Simulation summary

According to PBEsol, FeCoB<sub>2</sub> in Pmn2<sub>1</sub> has a N(E) within ~0.2 eV of E<sub>F</sub> of 0.632 states/eV per atom, a spin polarization near the Fermi level of -68.62 % and a largest single-site spin moment (m<sub>max</sub>) of 1.109 Bohr magnetons. According to r2SCAN, a Ti<sub>2</sub>CrN<sub>3</sub>(001) slab in Immm (thickness t = 8.8 Å) has a N(E) within ~0.2 eV of E<sub>F</sub> of 0.327 states/eV per atom, a spin polarization near the Fermi level of -2.00 % and a largest single-site spin moment (m<sub>max</sub>) of 2.510 Bohr magnetons.